Calculated properties

* O vacancy near the interface of amorphous HfO2 on one-layer WS2, 4.2 Å from interface 1 in a-HfO2, coordinated by 3 Hf: HSE06+D3(BJ) (remark: one site in one model; one charge is only metastable; this method missed its lab check; includes rebonding) vertical level above valence band of monolayer WS2 (charge 0 to +1) 1.31 eV, relaxation energy after the vertical transition (charge 0 to +1) 0.97 eV, mass-weighted displacement ΔQ between the charge states (+1/0) 5.6 amu^½ Å